DFT results

Task: estimate the GFN1-xTB (tight binding) result for In3BP4 (P-4m2) (remark: without LO-TO splitting).
Answer: highest zone-center phonon 570 cm⁻¹

Q: What does SG4 give for BaMg5P4 (P-3m1) (remark: without LO-TO splitting)?
A: The highest zone-center phonon is 345 cm⁻¹.

Task: estimate the r²SCAN result for MgY3S (Pm-3m) (remark: without LO-TO splitting).
Answer: highest zone-center phonon 394 cm⁻¹

Task: estimate the r²SCAN result for MgHgZn2S4 (magnesium mercury zinc sulfide) (P3m1) (remark: without LO-TO splitting).
Answer: highest zone-center phonon 386 cm⁻¹

Task: estimate the MACE-MPA-0 (machine-learned potential) result for Mo2RhC (P63/mmc) (remark: without LO-TO splitting).
Answer: highest zone-center phonon 384 cm⁻¹

Task: estimate the HSE12s result for Gd3GaO (gadolinium gallium oxide) (Pm-3m) (remark: not the ground state; without LO-TO splitting).
Answer: highest zone-center phonon 346 cm⁻¹

Task: estimate the HSE result for AgSn4 intermetallic (I4/mmm) (remark: without LO-TO splitting).
Answer: highest zone-center phonon 109 cm⁻¹

Task: estimate the GGA-PBEsol result for silver arsenate (P-43n) ((001) plane strained biaxially by +3%, remaining dimensions unchanged) (remark: without LO-TO splitting).
Answer: highest zone-center phonon 711 cm⁻¹

Task: estimate the PBE0 result for InAl3Sb4 (indium aluminum antimonide) (P3m1) ((11-20) plane strained biaxially by +3%, remaining dimensions unchanged) (remark: without LO-TO splitting).
Answer: highest zone-center phonon 308 cm⁻¹

Task: estimate the r²SCAN result for GaInS2Se (Cm) (+1.5% (001) biaxial strain) (remark: without LO-TO splitting).
Answer: highest zone-center phonon 324 cm⁻¹

Q: What does r²SCAN give for WRu3Ge4 (R3) (remark: without LO-TO splitting)?
A: The highest zone-center phonon is 294 cm⁻¹.

Task: estimate the HSE result for L11 NiCu (remark: doubtful; without LO-TO splitting).
Answer: highest zone-center phonon 251 cm⁻¹

Task: estimate the PET-MAD-S 1.6 (machine-learned potential) result for Cu2CdPbS4 (copper cadmium lead sulfide) (I-42m) (remark: without LO-TO splitting).
Answer: highest zone-center phonon 302 cm⁻¹

Task: estimate the PET-OMAD-S+D3(BJ) (machine-learned potential) result for Zr3SeS5 (R3) (+1% (0001) biaxial strain) (remark: without LO-TO splitting).
Answer: highest zone-center phonon 329 cm⁻¹

Q: What does GGA-PBEsol give for CoAl4 intermetallic (I4/mmm) (remark: without LO-TO splitting)?
A: The highest zone-center phonon is 336 cm⁻¹.

Q: What does GGA-PBEsol give for Ga2CuIr2CoTi2 (P-4m2) (remark: without LO-TO splitting)?
A: The highest zone-center phonon is 298 cm⁻¹.

Q: What does GGA-PBEsol give for delta-tungsten mononitride (P-6m2) (remark: without LO-TO splitting)?
A: The highest zone-center phonon is 481 cm⁻¹.

Q: What does LDA give for hafnium germanate (Cmmm) (remark: without LO-TO splitting)?
A: The highest zone-center phonon is 817 cm⁻¹.

Task: estimate the rVV10 result for SnTiS3Se (Pm) (under 4 GPa) (remark: without LO-TO splitting).
Answer: highest zone-center phonon 332 cm⁻¹

Task: estimate the GGA-PBEsol result for TiMo2Cr intermetallic (P4/mmm) (remark: without LO-TO splitting).
Answer: highest zone-center phonon 309 cm⁻¹

Q: What does GGA-PBEsol give for La2Sr3O5Te (P4/mmm) (remark: without LO-TO splitting)?
A: The highest zone-center phonon is 550 cm⁻¹.

Task: estimate the r²SCAN result for Sc2CuAgSe4 (Cm) (at 3 GPa) (remark: without LO-TO splitting).
Answer: highest zone-center phonon 289 cm⁻¹

Q: What does PET-OMat-S+D3(BJ) (machine-learned potential) give for SnO2 (P21/c) (remark: without LO-TO splitting)?
A: The highest zone-center phonon is 646 cm⁻¹.
When SnO2 (rutile, P42/mnm) is measured, the highest zone-centre phonon is 776 cm⁻¹ (single crystal, B2g, Raman).

Q: What does HISS give for CaYZn4 intermetallic (Immm) (remark: without LO-TO splitting)?
A: The highest zone-center phonon is 209 cm⁻¹.